| Crystal | Symmetry | System | Method | Remark | ΔEB(Al 2p) relative to the perfect crystal [eV] |
|---|---|---|---|---|---|
| wurtzite AlN | P63mc | Ge on Al's site next to O on N's site, charge -2, atom: Al with 1 O at 1.78 Å and 3 N at 1.88 Å, 1.8 Å from the defect | PBEsol ΔSCF on r²SCAN geometries | such values missed their lab check, which had only other elements | -0.44 |